Crystal & Symmetry & Theory & Result \\
\hline
FrRbBr$_2$ & R$\bar{3}$m, #166 & r²SCAN+rVV10 & shortest Rb–Br distance 3.45 Å; shortest Fr–Br distance 3.66 Å \\
V3Cr3Mn2 & Pmmm & r2SCAN & minimum Cr–Cr interatomic distance 2.56 Å; shortest V–Cr distance 2.56 Å; shortest V–Mn distance 2.56 Å \\
SrLaZn4 & P6/mmm & r2SCAN & minimum Zn–Zn interatomic distance 2.67 Å; shortest La–Zn distance 3.16 Å; shortest Sr–Zn distance 3.46 Å \\
WNi$_3$Rh$_2$ & Cmmm, #65 & r2SCAN & shortest Ni–Rh distance 2.55 Å; shortest W–Rh distance 2.55 Å; minimum Ni–Ni interatomic distance 2.59 Å \\
Fe$_2$Zn & I4$_1$/amd, #141 & r2SCAN & minimum Fe–Fe interatomic distance 2.56 Å; shortest Fe–Zn distance 2.57 Å \\
RuIr2 & I4/mmm & r2SCAN & shortest Ru–Ir distance 2.68 Å \\
Pd$_2$Pt$_2$Zn & Immm, #71 & r2SCAN & minimum Pt–Pt interatomic distance 2.66 Å; shortest Pt–Zn distance 2.72 Å; minimum Pd–Pd interatomic distance 2.75 Å \\
EuSi(PO$_4$)$_2$ & C2/m, #12 & r2SCAN & shortest P–O distance 1.51 Å; shortest Si–O distance 1.72 Å; shortest Eu–O distance 2.60 Å \\
Ce$_4$CI$_2$BrCl$_2$ & C2/m, #12 & r²SCAN+U & shortest Ce–C distance 2.55 Å; shortest Ce–Cl distance 2.86 Å; shortest Ce–Br distance 3.18 Å; shortest Ce–I distance 3.26 Å \\
YCo$_5$P$_2$ & Immm, #71 & r2SCAN & shortest Co–P distance 2.13 Å; shortest Y–P distance 2.86 Å \\
C14H26CoO20S2 & P-1 & r²SCAN+U+rVV10 & shortest H–O distance 0.97 Å; shortest H–C distance 1.08 Å; shortest C–O distance 1.24 Å; minimum C–C interatomic distance 1.38 Å; shortest O–S distance 1.46 Å; shortest Co–O distance 2.08 Å \\
CaAg2GeSe4 & Pmn21 & r²SCAN+rVV10 & shortest Ge–Se distance 2.35 Å; shortest Ag–Se distance 2.59 Å; shortest Ca–Se distance 2.84 Å \\
CsMnFeCl$_6$ & P312, #149 & r²SCAN+U+rVV10 & shortest Fe–Cl distance 2.40 Å; shortest Mn–Cl distance 2.52 Å; shortest Cs–Cl distance 3.42 Å \\
CrCo$_{2}$NaF$_{8}$ & Cmmm & r²SCAN+U & shortest Cr–F distance 1.91 Å; shortest Co–F distance 2.01 Å; shortest Na–F distance 2.13 Å \\
ordered Sr$_{0.5}$Ca$_{0.5}$Si & Amm2, #38 & r2SCAN & minimum Si–Si interatomic distance 2.46 Å; shortest Ca–Si distance 3.15 Å; shortest Sr–Si distance 3.19 Å \\
LaY$_2$GaN & P4/mmm, #123 & r2SCAN & shortest Y–N distance 2.39 Å; shortest La–N distance 2.51 Å; shortest La–Ga distance 3.38 Å \\
MgZrAs$_2$ & R$\bar{3}$m, #166 & r2SCAN & shortest Zr–As distance 2.74 Å; shortest Mg–As distance 2.76 Å \\
LiSmS2 & R-3m & r2SCAN & shortest Li–S distance 2.77 Å; shortest Sm–S distance 2.79 Å \\
YAg(SO4)2 & R-3 & r2SCAN & shortest S–O distance 1.45 Å; shortest Y–O distance 2.26 Å; shortest Ag–O distance 2.88 Å \\
Cu$_8$Zn$_3$ & C2/m, #12 & r2SCAN & minimum Cu–Cu interatomic distance 2.55 Å; shortest Cu–Zn distance 2.55 Å \\
V$_6$CN$_2$ & P4$_2$/mnm, #136 & r2SCAN & shortest V–N distance 1.96 Å; shortest V–C distance 1.97 Å \\
Ag3Ga3SiSe8 & P-4 & r²SCAN+rVV10 & shortest Si–Se distance 2.29 Å; shortest Ga–Se distance 2.41 Å; shortest Ag–Se distance 2.63 Å \\
MgNiPt2 & I4/mmm & r2SCAN & shortest Mg–Pt distance 2.69 Å; shortest Ni–Pt distance 2.69 Å \\
BaCoSb$_2$ & Cmcm, #63 & r²SCAN+rVV10 & shortest Co–Sb distance 2.49 Å; shortest Ba–Sb distance 3.54 Å \\